Simulation summary

Q: What does PBEsol on HSE06 geometries give for Ge replacing N (Ge_N) in aluminum nitride (AlN) (charge +1, spin 1, about Cs symmetry, nucleus: N with 4 Al at 1.88 to 1.91 Å, 3.24 Å from the atom with the most spin)?
A: The isotropic ¹⁴N hyperfine coupling a is 3.86 MHz, the axial ¹⁴N hyperfine coupling b (A∥ = a + 2b) is 1.34 MHz, the quadrupole coupling eQVzz/h of ¹⁴N is 0.32 MHz and the net spin on the atom (in its Voronoi cell) is 0.055 electrons.

Task: estimate the HSE06 hybrid DFT result for a vacant N site (Va_N) in h-boron nitride in P63/mmc, no. 194 (at the measured lattice, charge 0, spin 1/2, about Cs symmetry, nucleus: N with 3 B at 1.44 to 1.45 Å, 4.38 Å from the atom with the most spin, mean of 2 alike).
Answer: isotropic ¹⁴N hyperfine coupling a 1.58 MHz, axial ¹⁴N hyperfine coupling b (A∥ = a + 2b) 0.43 MHz, quadrupole coupling eQVzz/h of ¹⁴N -0.09 MHz, net spin on the atom (in its Voronoi cell) 0.009 electrons, net s spin on the atom (in its PAW sphere) 0.001 electrons and net p spin on the atom (in its PAW sphere) 0.004 electrons

Task: estimate the DD-PBE0 on HSE06 geometries result for interstitial H next to interstitial N in wurtzite GaN in P63mc (charge +1, spin 1/2, about C1 symmetry, nucleus: N with 1 H at 1.03 Å, 1 N at 1.34 Å and 2 Ga at 1.97 to 1.99 Å, part of the defect, 1.34 Å from the atom with the most spin).
Answer: isotropic ¹⁴N hyperfine coupling a 2.64 MHz, axial ¹⁴N hyperfine coupling b (A∥ = a + 2b) 11.2 MHz, quadrupole coupling eQVzz/h of ¹⁴N 2.89 MHz and net spin on the atom (in its Voronoi cell) 0.169 electrons

Task: estimate the HSE06 hybrid DFT result for Cr replacing Si (Cr_Si) in β-silicon nitride (charge -2, spin 2, about Cs symmetry, nucleus: N with 2 Si at 1.66 Å and 1 Cr at 1.96 Å, 1.96 Å from the atom with the most spin).
Answer: isotropic ¹⁴N hyperfine coupling a -3.14 MHz, axial ¹⁴N hyperfine coupling b (A∥ = a + 2b) 0.40 MHz, net spin on the atom (in its Voronoi cell) 0.061 electrons, net s spin on the atom (in its PAW sphere) -0.004 electrons and net p spin on the atom (in its PAW sphere) -0.001 electrons